Simulation summary

## TiO2(101) (anatase, clean surface), surface O atom (bonded to 3 Ti, and to Si of the adsorbate; 0.3 Å below the adsorbate-free surface's top heavy atom) beside intact adsorbed SiF4, adsorbed at a surface density of 0.86 × 10¹⁴ per cm²
r2SCAN on r2SCAN+rVV10 geometries results
remark: at best metastable, as a reacted form is lower
Bader charge on O in the ground state: -1.44 e
q_Bader(O) with the core hole (hole charge included): -0.88 e

## amorphous HfO2 with 6.7 OH groups/nm², Cl atom (bonded to Sn, and to Hf of the surface) of intact adsorbed SnCl4, adsorbed at a surface density of 0.84 × 10¹⁴ per cm²
HSE06 ΔSCF on r2SCAN+rVV10 geometries results
remark: its lab check passed, but had no case like this; one small patch, and a learned potential made the glass
BE(Cl 2p3/2) relative to E_vac of the surface prior to adsorption (single-line experimental calibration): 203.23 eV

## fluorinated wurtzite ZnO(10-10) slab, 11.9 F per nm², C atom (bonded to 3 H and N; one of 4 alike) of intact adsorbed SiMe2(NMe2)2, adsorbed at a surface density of 0.75 × 10¹⁴ per cm²
r2SCAN+rVV10 results
remark: the surface is metastable, as it has a lower form; a bond of the surface opens
minimum bond distance r_min(C–H): 1.09 Å
longest C–H bond length: 1.10 Å
bond length d(C-N): 1.48 Å
height z (z = 0 at the top heavy atom of the adsorbate-free surface): 1.4 Å

## amorphous InGaO_x (In/Ga = 1/5), Ga atom (bonded to 5 O; 3.86 Å from the defect) at an O vacancy holding one H (charge +1; as H on metal; the missing O was bonded to 1 In and 2 Ga; nearest metals Ga at 1.7 Å, In at 2.2 Å, Ga at 2.8 Å, Ga at 3.0 Å and Ga at 3.3 Å)
LAK on r2SCAN geometries results
remark: such values missed their lab check; a learned potential made the glass; includes a lasting rearrangement of the glass; the sign means little, as η is near 1
⁷¹Ga QCC (C_Q): 10.4 MHz

## β-Ga2O3 (C2/m, no. 12), Zn_{Ga}–Zn_{Ga} complex, net charge -1, spin state S = 1/2, lattice sites: Ga (4 × O, d_avg = 1.84 Å) and Ga (4 × O, d_avg = 1.84 Å), symmetry ~Cs
PBEsol on HSE06 geometries results
total spin population on the Ga atoms: -0.01 electrons
total spin population on the O atoms: 0.97 electrons
total spin population on the Zn atoms: 0.04 electrons

## zinc blende AlN co-doped with 25% Mg and 25% Hf on the cation sites, stress-free, Al24Mg12Hf12N48 SQS supercell, one configuration
r2SCAN results
remark: not checked against measurements
ΔE vs. wurtzite (B4): -25.8 meV per formula unit

## exchange reaction BH(CH3)2(g) + AlH3(g) → BH2CH3(g) + AlH2(CH3)(g)
collision-limit rate theory on PBE0-D3(BJ)//ωB97X-D3(BJ) results
remark: not checked against measurements; no saddle was found, and the real rate may be far lower; the pair may be trapped as a complex
decadic logarithm of an upper limit on the reaction rate constant in cm³ per molecule per second at 100 °C in the high-pressure limit: -10.0
decadic logarithm of an upper limit on the reaction rate constant in cm³ per molecule per second at 200 °C in the high-pressure limit: -9.7
decadic logarithm of an upper limit on the reaction rate constant in cm³ per molecule per second at 300 °C in the high-pressure limit: -9.5
decadic logarithm of an upper limit on the reaction rate constant in cm³ per molecule per second at 400 °C in the high-pressure limit: -9.4

## polar orthorhombic (Pca21) HfO2 with S on 3.12% of the anion sites, fully relaxed Hf32O62S2 supercell
r2SCAN+rVV10 results
remark: not checked against measurements
Hill average of the bulk modulus, K_H: 220 GPa
arithmetic mean of the Voigt and Reuss shear moduli: 112 GPa

## NiSi (Pnma, no. 62), free-standing (010) slab, 1.17 nm thick,, 7 layers of atoms, upper face decorated with ordered chlorine adatoms (3.5 nm⁻²), J ∥ [001], T = 300 K
r2SCAN results
remark: not checked against measurements
ballistic conductance per unit width for a Fermi level shift of -0.2 eV: 5.65 G₀/nm
ballistic conductance per unit width for a Fermi level shift of -0.1 eV: 5.91 G₀/nm
ballistic conductance per unit width for a Fermi level shift of +0.1 eV: 6.32 G₀/nm
ballistic conductance per unit width for a Fermi level shift of +0.2 eV: 5.36 G₀/nm

## clean GaAs(110) under +3.0% biaxial strain, neutral C atom on As's site, surface supercell of 1.44 nm²
rev-vdW-DF2//r2SCAN+rVV10 results
remark: r2SCAN+rVV10 missed its lab check
ΔE_seg(L6→L1, the top layer), negative for favourable segregation: 0.22 eV
segregation energy from the sixth atomic layer to the second atomic layer, negative if favourable: -0.15 eV
E_seg(6→3), negative = favourable: 0.05 eV
segregation energy from the sixth to the fourth atomic layer, negative if favourable: -0.04 eV

## 4H-SiC, O_{i}–Sc_{Si} complex, 4H polytype, charge +1, spin 1, on the quasi-cubic site of Si, about C1 symmetry, nucleus: O with 1 C at 1.37 Å, 1 Si at 1.68 Å and 1 Sc at 2.03 Å, part of the defect, 1.37 Å from the atom with the most spin
PBEsol on HSE06 geometries results
remark: the ground state is unsure
a_iso(¹⁷O): -2.81 MHz
¹⁷O anisotropic hfi parameter (A∥ − a)/2: -4.97 MHz
nuclear quadrupole coupling constant of ¹⁷O: 7.90 MHz
local spin population from Voronoi analysis: 0.094 electrons

## bare Ni(111), ordered monolayer of the alkyne C8H6 (R-C≡CH → RCC* + ½ H2, R = phenyl), 4.81 molecules per nm², 2 per cell
optB88-vdW on rev-vdW-DF2 geometries results
remark: this kind of calculation missed its lab check; such changes were mostly too negative; noisy by about 0.05 eV
ΔΦ: -1.41 eV

## isolated Ru adatom on 2 ML of pseudomorphic Cu on W(110)
r2SCAN+rVV10 results
remark: a lower site may have been missed; the adatom is metastable, as it's lower once it enters or rearranges the surface; the adatom is partly embedded, or the surface buckles under it; functionals disagree on its spin; the added element's arrangement is assumed
nearest-neighbor Cu distance at the lowest-energy site: 2.45 Å
adatom z coordinate at its ground-state site, with the clean surface's topmost atom at z = 0: 0.13 Å
net atomic charge from Bader analysis at the most stable site: -0.16 e
adatom spin moment magnitude (Hirshfeld) at the preferred adsorption site: 1.28 Bohr magnetons

## rutile GeO2 (P42/mnm, no. 136), point defect Ga_{Ge}, charge 0, spin 1/2, about Cs symmetry, nucleus: Ge with 6 O at 1.83 to 1.97 Å, 1.97 Å from the atom with the most spin
HSE06 results
⁷³Ge quadrupolar coupling constant: 23.1 MHz
η: 0.06
local spin population from Voronoi analysis: -0.008 electrons
integrated s spin density inside the atomic PAW sphere: -0.003 electrons
p contribution to the site's PAW-sphere spin magnetisation: -0.007 electrons
d contribution to the site's PAW-sphere spin magnetisation: -0.002 electrons

## alpha-AlF3 (01-12) slab with one surplus AlF3 formula unit on the surface, reaction Al(dmae)* + F* + Hdmae(g) → Al(dmae)2* + HF(g) (dmae = 2-dimethylaminoethoxide) at the added Al atom (originally bonded to 5 F), cell area 1.92 nm²
r2SCAN+rVV10 results
remark: not checked against measurements
energy change on ligand uptake: -0.56 eV

## ordered Hf0.5Zr0.5O2 (Pc, no. 7), H_{i}–V_{O} complex, 2Hf+1Zr-coordinated O site (mean 2.11 Å), net spin polarization 1 μB in the +2 charge state and 0 μB in the +1 charge state, +1 state taken in its metastable configuration
DD-r2SCAN results
remark: one charge is never the lowest (negative U); the pair isn't bound at some charges; from an extrapolated curve; such barriers missed their lab check, and real ones can be far lower
classical barrier to electron trapping by the defect in charge state +2, from configuration-coordinate curves: 0.31 eV

## HfO2 on Si(001), O atom (bonded to 1 Si at 1.64 Å and 1 Hf at 2.02 Å with an angle of 140°; 4.0 Å from the defect's centre; 0.8 Å into the amorphous HfO2 from the interface) at a Si dangling bond (backed by three Si) with N in place of the Si (charge 0; 1.2 Å into the Si from the interface) in a stack
HSE06 ΔSCF results
remark: atoms' shifts narrowly missed their lab check; one small model of the interface
oxygen 1s binding energy minus its average over the interior of the amorphous HfO2 lacking the defect: 0.29 eV

## uncovered (111) face of copper, Mo atom (in Cl3Mo; bonded to 3 Cl, and to 4 Cu of the surface) of the adsorbed product of the step MoCl4* → MoCl3* + Cl* (earlier: MoCl5 dissociates at its bond to Cl), adsorbed at a surface density of 1.14 × 10¹⁴ per cm²
RPBE ΔSCF on r2SCAN+rVV10 geometries results
remark: not checked against measurements; the product may have lower forms; about the mean of a spin-split line; less sure for a transition metal in a compound
vacuum-referenced Mo 3d5/2 binding-energy shift from Mo bonded to 6 C in gas-phase molybdenum hexacarbonyl (using the adsorbate-free surface's work function): -2.11 eV

## Si0.5Ge0.5(100)-(2×1):H (one H bonded to each dimer atom), band of the scissor of CH2 bonded to C and N (mixed with the antisymmetric deformation of CH3 bonded to C; 2 modes per cell) at the reacting site after the step Si-H* + Hf(NEtMe)4 → Si-Hf(NEtMe)3* + HNEtMe, simulation cell of 1.2 nm²
rev-vdW-DF2 results
remark: not checked against measurements; one random arrangement of the alloy; the product may have lower forms
IR intensity per cell from the dynamic dipole normal to the surface: 0.4 km/mol

## wet-etch step in which HF in water breaks the Ta-O bond of the Ta2O5 cluster model TaO(OH)2-OTaO(OH)2, 2 extra explicit H2O, [etchant] = 1 M, incoming ligand coordinates to the metal first
LC-ωPBE-D3(BJ)/SMD//B3LYP-D4 results
remark: this method missed its lab check; includes the metal's uptake of water; the metal may hold too few waters; forms with a further bridge, which can be much lower, were left out
ΔG_RC relative to isolated reactants (T = 25 °C): -37.0 kJ mol⁻¹
relative Gibbs energy ΔG of the intermediate (bond uncleaved, incoming non-water group bound to the metal, 25 °C, separated reactants as zero): -97.3 kJ mol⁻¹
Gibbs free energy of the product complex relative to the separated reactants at 25 °C: -53.9 kJ mol⁻¹

## H-covered Ge(100)-(2×1) at 1 ML (one H per dimer atom), reaction Ge-H* + Zr(NMe2)4 → Ge-Zr(NMe2)3* + HNMe2 (ligand exchange on a hydrogen-ended surface), surface supercell of 1.28 nm²
r2SCAN+rVV10 results
remark: not checked against measurements
transition-state energy relative to the adsorbed state: 0.24 eV
TS energy vs. separated reactants: -0.46 eV
reverse activation energy from the adsorbed products: 0.60 eV
effective energy barrier including the desorption step (largest climb from any state to any later state): 0.52 eV

## aqueous cleavage of the In-O bond of In(OH)2(H2O)-OSn(OH)3 (a cluster model of an oxide of In, Ga, Zn or Sn, such as IGZO or ITO) by water, hydrolysis in pure water, 3 additional explicit water molecules
ωB97M-V/C-PCM//B3LYP-D4 results
remark: this method missed its lab check; the metal has fewer neighbors than in many solids, so may react far more easily than its film; the metal may hold too few waters; ωB97M-V's barriers on metals are below measured ones; forms with a further bridge, which can be much lower, were left out
overall free-energy barrier ΔG‡ (25 °C, largest climb from the reactants or any earlier minimum): 41.6 kJ mol⁻¹
log₁₀(k_TST/s⁻¹) per bond (pure H₂O, 25 °C): 5.5

## the gas-phase ligand exchange HfI4 + SiH(CH3)3 → HfHI3 + SiI(CH3)3
r2SCAN-D4//ωB97X-D3(BJ) results
remark: not checked against measurements
enthalpy barrier at 298 K with respect to the free reactants on the singlet potential energy surface: 95.7 kJ mol⁻¹

## Si, Mn_{i}–Ga_{Si} complex, spin-polarized, total moment 5 μB at charge state +1 and 4 μB at charge state 0
HISS results
configuration coordinate displacement ΔQ for the +1/0 transition: 1.10 amu^½ Å
largest shift in atomic position between the relaxed +1 and 0 charge states: 0.07 Å